r²SCAN gives a trigonal RbK5Si6B18(11-20) slab (space group No. 156) a work function of 3.4 eV.
r²SCAN predicts that a tetragonal intermetallic Fe3Co2Be(1 0 2) slab (space group No. 123) has a work function of 4.6 eV.
r²SCAN predicts that the (011) surface of TaRhCu (space group Cmcm) has a work function of 4.2 eV.
r²SCAN gives a monoclinic cobalt nickel aluminum silicide Co3NiAlSi3(1 0 2) slab (space group No. 4) (nonmagnetic calculation) a work function of 4.8 eV.
r²SCAN predicts that the (11-22) surface of HfTi2 (space group P6/mmm) has a work function of 3.8 eV.
r²SCAN predicts that a tetragonal intermetallic VNi9In2(1 1 3) slab (space group No. 123) has a work function of 4.8 eV.
r²SCAN predicts that a monoclinic copper vanadium oxide CuV8O20(1 0 -1) slab (space group No. 10) has a work function of 6.8 eV.
r2SCAN+rVV10 gives the (112) surface of BaCdInBi2 (space group I-4m2) a work function of 3.6 eV.
r²SCAN gives an orthorhombic intermetallic MnCu2(1 0 0) slab (space group No. 67) a work function of 4.1 eV.
r²SCAN gives a rhombohedral niobium chromium carbide NbCr4C3(10-14) slab (space group No. 166) a work function of 4.0 eV.
r²SCAN predicts that a tetragonal intermetallic Au2ZnGa3(2 0 1) slab (space group No. 129) has a work function of 4.4 eV.
r²SCAN predicts that a monoclinic vanadium cobalt nickel silicide V3CoNi2Si3(1 1 -1) slab (space group No. 14) has a work function of 4.5 eV.
r²SCAN gives the (201) surface of Co3NiPt4 (space group P4/mmm) a work function of 5.0 eV.
r²SCAN gives a tetragonal samarium technetium silicide SmTc2Si2(1 1 2) slab (space group No. 139) a work function of 4.2 eV.
PBEsol predicts that a trigonal vanadium tin carbide V6Sn2C(11-20) slab (space group No. 164) has a work function of 4.1 eV.
r²SCAN predicts that the (100) surface of Mn3Ni4Ge (space group P4/mmm) has a work function of 4.1 eV.
r2SCAN+rVV10 predicts that a monoclinic GeTeSe(1 0 -1) slab (space group No. 11) has a work function of 4.7 eV.
r²SCAN predicts that an A15 Nb3Ga(2 1 1) slab has a work function of 3.9 eV.
r²SCAN predicts that a hexagonal intermetallic UTi(10-12) slab (space group No. 191) has a work function of 3.3 eV.
r²SCAN gives a monoclinic Ti2BC(1 1 3) slab (space group No. 12) a work function of 4.0 eV.
r²SCAN predicts that the (20-1) surface of Mg2Mn2C3 (space group C2/m) has a work function of 3.4 eV.
PBEsol predicts that the (116) surface of Zr3V2CrAs3 (space group I4/mmm) has a work function of 4.0 eV.
r²SCAN gives the (110) surface of Pd2MnIn (space group Fm-3m) a work function of 4.4 eV.
r²SCAN gives a hexagonal chromium tantalum nitride CrTa11N12(10-14) slab (space group No. 189) a work function of 3.9 eV.
r²SCAN predicts that the (114) surface of VMo (space group Imma) has a work function of 4.3 eV.
r²SCAN gives an orthorhombic HfZr2Ta2Al2Si(0 0 1) slab (space group No. 63) a work function of 3.7 eV.
r2SCAN+rVV10 predicts that an orthorhombic vanadium telluride VTe3(0 4 1) slab (space group No. 63) has a work function of 4.9 eV.
r²SCAN predicts that a tetragonal ruthenium boride RuB4(0 0 1) slab (space group No. 137) has a work function of 5.2 eV.
r²SCAN gives the (104) surface of Au2Ga3Al (space group P4/mmm) a work function of 4.4 eV.
r²SCAN gives the (100) surface of TiV2In (space group Fm-3m) a work function of 3.9 eV.
PBEsol gives an orthorhombic sodium iron nitride Na2FeN2(2 1 1) slab (space group No. 72) a work function of 2.5 eV.
r2SCAN+rVV10 predicts that a trigonal indium protactinium sulfide InPa2S6(11-20) slab (space group No. 147) has a work function of 5.8 eV.